Calculated properties

r²SCAN with spin–orbit coupling predicts that V2NiPd6 in Fmmm has a magnetocrystalline anisotropy K of 0.084 MJ/m³, a magnetic anisotropy ΔE of 0.033 meV per magnetic atom, an anisotropy field of 0.86 T, a magnetic hardness parameter κ of 1.32, an upper bound on (BH)_max of 12 kJ/m³ and a spin contribution to the magnetization of 0.25 T.
r²SCAN with spin–orbit coupling predicts that tetragonal Mn-Pd-Pt-Ga compound MnPdPtGa in I4̄m2 has a magnetocrystalline anisotropy K of 4.94 MJ/m³ and a magnetic anisotropy ΔE of 1.8 meV per magnetic atom.